{"compound": "Mg-doped BP (F-43m, 6.7×10²⁰ cm⁻³, 1.56% of B sites substituted)", "system": "ordered neutral dopants, r2SCAN lattice parameters of the pristine host, site symmetry -43m", "method": "r²SCAN", "remark": "not checked against measurements", "mean nearest-neighbor distance of Mg [Å]": 2.270, "displacement of Mg from the lattice site [Å]": 0.00, "mean nearest-neighbor distance of the replaced atom in the undoped host [Å]": 1.964}